First-principles data

Sb-site Se (site 2 of 3) in In4Ga3Sb7 (R3) (sublattice concentration 1/14) was studied in r²SCAN, where its unit-cell edge length a equals 11.88 Å, its unit cell dimension c equals 11.10 Å, its mean dopant–neighbour distance over the 4 closest atoms equals 2.723 Å and its ΔV/V (per-atom volumes) equals 0.281 %.

Within GGA-PBEsol, Lu substituting for Yb in YbCr2Si2 (I4/mmm) (1 in 5) (remark: doubtful) is found to have a unit-cell edge length a of 3.720 Å, a mean dopant–neighbour distance over the 8 closest atoms of 2.897 Å and a ΔV/V (per-atom volumes) of -0.200 %.

Within r²SCAN, Te-site S (site 1 of 2) in Cd2Zn2SeTe3 (C2) (sublattice concentration 1/12) is found to have a unit-cell edge length a of 13.67 Å, a unit-cell parameter b of 6.219 Å, a unit cell dimension c of 6.208 Å, a mean dopant–neighbour distance over the 4 closest atoms of 2.513 Å and a ΔV/V (per-atom volumes) of -2.089 %.

Within r²SCAN, V substituting for Si in orthorhombic MgSiN2 (Pna21) (1 in 8) is found to have a unit-cell edge length a of 5.336 Å, a unit-cell parameter b of 6.458 Å, a unit cell dimension c of 5.009 Å, a mean dopant–neighbour distance over the 4 closest atoms of 1.868 Å and a ΔV/V (per-atom volumes) of 1.769 %.

SrLaAuGe (F-43m) was studied in r²SCAN, where its unit-cell edge length a equals 7.584 Å.

CoPt3Se8 (R-3m) was studied in r²SCAN+rVV10, where its unit-cell edge length a equals 7.300 Å, its unit cell dimension c equals 16.59 Å, its theoretical density equals 8.303 g/cm^3, its avg. NN distance r_NN equals 2.432 Å and its mean interlayer spacing ⟨d⟩ equals 5.530 Å.

Within r²SCAN, Rh substituting for Pt in PtS (P42/mmc) (1 in 16) is found to have a unit-cell edge length a of 3.489 Å, a unit cell dimension c of 6.129 Å, a mean dopant–neighbour distance over the 4 closest atoms of 2.331 Å and a ΔV/V (per-atom volumes) of -0.101 %.

Within r²SCAN, chalcopyrite-type ZnSiP2 is found to have a unit-cell edge length a of 5.377 Å and a unit cell dimension c of 10.47 Å. In the lab, it shows a = 5.398 Å (chalcopyrite, X-ray diffraction).

Within r²SCAN, Zr substituting for Nb in Nb3Rh (Pm-3n) (1 in 24) is found to have a unit-cell edge length a of 5.159 Å, a mean dopant–neighbour distance over the 14 closest atoms of 3.021 Å and a ΔV/V (per-atom volumes) of 0.623 %.

Within r²SCAN, Ga-site Ni (site 2 of 6) in Ga3AlP3Sb (P3m1) (sublattice concentration 1/18) is found to have a unit-cell edge length a of 3.924 Å, a unit cell dimension c of 26.40 Å, a mean dopant–neighbour distance over the 4 closest atoms of 2.368 Å and a ΔV/V (per-atom volumes) of -1.378 %.

N substituting for O (4-fold site) in Ba2Sc2O5 (Cm) (1 in 20) was studied in HSE, where its unit-cell edge length a equals 8.484 Å, its unit-cell parameter b equals 16.33 Å, its unit cell dimension c equals 5.938 Å, its mean dopant–neighbour distance over the 2 closest atoms equals 2.087 Å and its ΔV/V (per-atom volumes) equals 0.349 %.

Within r²SCAN, Zn5SSe2Te2 (Cm) is found to have a unit-cell edge length a of 13.57 Å, a unit-cell parameter b of 4.104 Å and a unit cell dimension c of 10.03 Å.